Calculated properties

Task: estimate the SevenNet-0 (machine-learned potential) result for TiPbCSn (P3m1).
Answer: ΔE$_{f}$ 0.69 eV atom⁻¹